DFT results

| Formula | Symmetry | Case | Theory | Result |
|---|---|---|---|---|
| palmierite-type Sr3V2O8 | - | Sc replacing Sr (6-fold site), 1 of 12 replaced | r2SCAN | substitution energy 1.75 eV |
| Ta2Nb5 | #12 | neutral antisite Nb on the Ta sublattice, 28-atom supercell | r²SCAN+SOC | density of states within about 0.4 eV of the Fermi energy 1.303 states/eV per atom |